* FePdCu [C2/m]: r²SCAN heat of formation -0.04 eV atom⁻¹
* Ta4CoAs [I422]: r²SCAN heat of formation -0.38 eV atom⁻¹
* LaMg4Pd2 [Cmmm]: r²SCAN heat of formation -0.46 eV atom⁻¹
* Cs2SrU3S8 [R3m]: r2SCAN+rVV10 heat of formation -1.84 eV atom⁻¹
* C5H5BBrF4N [C2/c]: r2SCAN+rVV10 heat of formation -0.98 eV atom⁻¹
* Cs3(BH4)(B12H12) [P23]: r²SCAN heat of formation -0.40 eV atom⁻¹
* Ni2InS3 [P-3m1]: r²SCAN heat of formation -0.50 eV atom⁻¹
* Sc6Mn2Ag [Immm]: r²SCAN heat of formation -0.04 eV atom⁻¹
* Tl6OsF12 [P-1]: r²SCAN heat of formation -1.95 eV atom⁻¹
* Pd3B [Imm2]: r²SCAN heat of formation -0.22 eV atom⁻¹
* CoRhSb6 [C2/m]: r²SCAN heat of formation -0.29 eV atom⁻¹
* Y2NiTiO6 [P21/c]: r2SCAN+U heat of formation -3.27 eV atom⁻¹